Computed values

Within r²SCAN, the (021) surface of Ho3GaS6 in Cmc21 is found to have a surface energy of 0.63 J/m².

the Li$_{2}$CuSn(110) surface in F-43m was studied in r²SCAN, where its surface energy equals 0.85 J/m².

the Y$_{2}$Si$_{3}$O$_{3}$N$_{4}$ melilite(001) surface was studied in r²SCAN (remark: may be polar), where its surface energy equals 3.15 J/m².

The (010) surface of Zr4C3O in Cmmm was studied in r²SCAN, where its surface energy equals 1.65 J/m².

Within r²SCAN, the CuNi$_{9}$O$_{10}$(120) surface in P-1 is found to have a surface energy of 1.01 J/m².

The (100) surface of Ga16Al16As31N in Fmm2 was studied in r²SCAN, where its surface energy equals 0.78 J/m².

Within r²SCAN, the (20-1) surface of brezinaite (Cr3S4) in C2/m is found to have a surface energy of 0.51 J/m².

Within r2SCAN+rVV10, the ScTiGe$_{4}$(015) surface in Amm2 is found to have a surface energy of 1.42 J/m².

The (31-1) surface of Sr2Ir3O8 in C2/m was studied in r²SCAN, where its surface energy equals 1.07 J/m².

Within r²SCAN, the AuBe5-type ZrNi$_{5}$(211) surface in F-43m is found to have a surface energy of 2.43 J/m².

the NiCd(110) surface in Fd-3m was studied in r²SCAN, where its surface energy equals 1.26 J/m².

The (211) surface of ZnGa2SiP4 in I-42m was studied in r²SCAN, where its surface energy equals 1.04 J/m².

the CsI$_{4}$(100) surface in P2$_{1}$/c was studied in r2SCAN+rVV10, where its surface energy equals 0.18 J/m².

Within r²SCAN, the Ni$_{2}$SiO$_{4}$(210) surface in Fd-3m (remark: may be polar) is found to have a surface energy of 1.78 J/m².

The (110) surface of MgTiGa2 in P4/mmm was studied in r²SCAN, where its surface energy equals 1.10 J/m².

Within r²SCAN, the VO(201) surface in Pmmn is found to have a surface energy of 1.91 J/m².

Within GGA-PBEsol, the BaNbS$_{3}$(21-30) surface in P6$_{3}$/mmc is found to have a surface energy of 0.32 J/m².

The (001) surface of Y2IrAl8 in P4/mmm was studied in r²SCAN, where its surface energy equals 1.27 J/m².

the Ni$_{12}$CuGe$_{3}$(001) surface in P4/mmm was studied in r²SCAN, where its surface energy equals 2.15 J/m².

the ZnMnO$_{3}$(01-12) surface in R3c was studied in r²SCAN (remark: may be polar), where its surface energy equals 1.45 J/m².

A (010)-oriented surface of erbium niobate (ErNbO4) in C2/c, monoclinic was studied in r²SCAN, where its surface energy equals 0.81 J/m².

the K$_{2}$WSe$_{4}$(001) surface in Pnma was studied in r2SCAN+rVV10, where its surface energy equals 0.19 J/m².

Within r2SCAN+rVV10, the Cu$_{2}$HgGeTe$_{3}$S(100) surface in Cm is found to have a surface energy of 0.48 J/m².

the Cu$_{2}$ZnIn$_{2}$S$_{5}$(041) surface in C222$_{1}$ was studied in r²SCAN, where its surface energy equals 0.55 J/m².

The (20-21) surface of Sc6Ga2O in P-3m1 was studied in r2SCAN+rVV10, where its surface energy equals 1.41 J/m².

Within r²SCAN, the (2-10) surface of Lu4Hf3O12 in P-1 is found to have a surface energy of 1.30 J/m².

the Hg$_{8}$Cd$_{7}$PdO$_{16}$(130) surface in C2/m was studied in GGA-PBEsol, where its surface energy equals 0.47 J/m².

the Nd$_{5}$Ir$_{2}$Bi(001) surface in I4/mcm was studied in r²SCAN, where its surface energy equals 0.64 J/m².

Within r²SCAN, the CuMg$_{2}$InS$_{4}$(120) surface in Pmn2$_{1}$ is found to have a surface energy of 0.56 J/m².

Within r²SCAN, the Be$_{8}$Sn$_{8}$SbAs$_{12}$P$_{3}$(11-1) surface in C2 (remark: may be polar) is found to have a surface energy of 0.88 J/m².

Within r²SCAN, the (110) surface of ScRh2Sb in Fm-3m is found to have a surface energy of 0.98 J/m².

The (301) surface of KInTe2 in I4/mcm was studied in r²SCAN, where its surface energy equals 0.27 J/m².